Computed values

formula, symmetry, case, functional, average distance from Ta to its 12 nearest neighbors [Å]
ordered TaTiSi₁.₅Ge₀.₅, "Pmmm, #47", 1/1 superlattice, DFT-PBEsol, 2.802
TaNbGa6, Cmme, 2 + 2 superlattice, DFT-PBE, 2.843